* Cu₃Ni₂ (Immm, no. 71), +2% biaxial strain in the (100) plane: HISS mean in-plane stress σ∥ (positive = tensile) 3.314 GPa
* GaAlBi2 (Pmm2), -3% biaxial strain in the (001) plane: DFT-r2SCAN mean in-plane stress σ∥ (positive = tensile) -2.267 GPa
* TaMo₂TiSi₄ (Pmm2, no. 25), +1.2% biaxial strain in the (100) plane: DFT-r2SCAN mean in-plane stress σ∥ (positive = tensile) 3.219 GPa
* Ba3SrCu4O8 (Cm), +1% biaxial strain in the (010) plane: DFT-PBEsol mean in-plane stress σ∥ (positive = tensile) 1.720 GPa